1. intermetallic CoAgCu2 [P2/m]: DFT-LDA DOS within ~0.2 eV of E_F 0.785 states/eV per atom, average band velocity magnitude at E_F 3.217 10⁵ m/s, spin polarization near the Fermi level -57.82 %, largest on-site spin moment 1.332 μ_B
2. calcium lithium antimonide (CaLiSb2) [I4/mmm]: optB88-vdW DOS within ~0.2 eV of E_F 0.529 states/eV per atom